First-principles data

Calculations on AuPdSn (P4/nmm, tetragonal) with GGA-PBEsol yield a B_0 of 130 GPa.

With PET-OMat-S (machine-learned potential), we obtain for Ag3Ca2 (Immm, orthorhombic) a B_0 of 44 GPa.